We ran r2SCAN meta-GGA on Sr2Ir2Ge (space group Immm, orthorhombic) and found that its cell volume per atom is 22.6 Å3/atom.

We ran r2SCAN meta-GGA on Hf8N5 (space group P-4m2, tetragonal) and found that its cell volume per atom is 14.2 Å3/atom.